compound & symmetry & case & functional & remark & result \\
\hline
CdCl2 & R-3m & - & LDA+SOC & doubtful & hole mass (harmonic mean over directions) 1.243 m_e \\
KLiNb₂O₆ & R3m, #160 & +1.6% biaxial (0001) strain at constant perpendicular cell length & SCAN & doubtful & hole mass (harmonic mean over directions) 2.159 m_e \\
half-Heusler TaFeSb & F-43m & - & MACE-MPA-0 (machine-learned potential) & - & volume 17.2 Å³/atom \\
MnFe₂Ni₂ & P4/mmm, #123 & - & PBE & doubtful & formation energy -0.01 eV/atom \\
Ba₂TiSnO₆ & P4/mmm, #123 & - & PBE & doubtful & electron effective mass 0.42 m_e \\
Na₄SnO₃ & Cc, #9 & -2.4% biaxial (100) strain at constant perpendicular cell length & r²SCAN & - & hole mass (harmonic mean over directions) 1.975 m_e; energy relative to the unstrained cell 5.785 meV/atom; mean in-plane stress, positive in tension -2.465 GPa \\
Ir₃Ni₃Cd₈ & C2/m, #12 & - & PBE & - & volume 17.8 Å³/atom \\
Hf2WMo3N6 & P3m1 & at 4 GPa & r²SCAN & - & volume 10.5 Å³/atom \\